| crystal | symmetry | theory | result |
|---|---|---|---|
| LiInS2 | Pmc21 | DFT (PBEsol) | binding energy of the lowest excitonic state corrected for screening by lattice polarisation 0.0543 eV; radius of the lowest excitonic state with phonon screening 16.5 Å; relative reduction in the lowest exciton's binding energy due to phonon screening 46 %; phonon energy at which the cumulative ionic screening reaches 90% of its total 51 meV; ratio of direct exciton binding energy to highest polar phonon energy 1.06 |
| tetragonal LiCa2C3H | P4/mbm, tetragonal | DFT (r2SCAN) | binding energy of the lowest excitonic state corrected for screening by lattice polarisation 0.0086 eV; radius of the lowest excitonic state with phonon screening 23.3 Å; relative reduction in the lowest exciton's binding energy due to phonon screening 91 %; phonon energy at which the cumulative ionic screening reaches 90% of its total 105 meV |